First-principles data

Within PBEsol, PtAl4 (#139) (remark: doubtful) is found to have a c-axis Drude plasma frequency of 5.673 eV and an out-of-plane (c-axis) ρλ product of 16.22 10⁻¹⁶ Ω m².
gray antimony (Sb) was studied in PBEsol, where its c-axis Drude plasma frequency equals 2.001 eV and its out-of-plane (c-axis) ρλ product equals 94.98 10⁻¹⁶ Ω m².
Within r2SCAN, WTaGe2Si2 (#99) (remark: doubtful) is found to have a c-axis Drude plasma frequency of 2.328 eV and an out-of-plane (c-axis) ρλ product of 59.85 10⁻¹⁶ Ω m².
AlB2-type TiB2 was studied in PBEsol (remark: doubtful), where its c-axis Drude plasma frequency equals 3.330 eV.
TaCoNiAl (#99) was studied in PBEsol (remark: doubtful), where its c-axis Drude plasma frequency equals 3.641 eV.
Within PBEsol, TaVGe (#156) (remark: doubtful) is found to have a c-axis Drude plasma frequency of 3.522 eV.
Within PBE, β-Sn (I41/amd) (+4.5% biaxial strain in the (001) plane) is found to have a c-axis Drude plasma frequency of 8.245 eV, an orientation-averaged ρλ product of 8.217 10⁻¹⁶ Ω m², a ρλ perpendicular to the c-axis of 7.717 10⁻¹⁶ Ω m² and an out-of-plane (c-axis) ρλ product of 9.440 10⁻¹⁶ Ω m².
TiAgAl2 (#187) was studied in PBEsol (remark: doubtful), where its c-axis Drude plasma frequency equals 2.010 eV.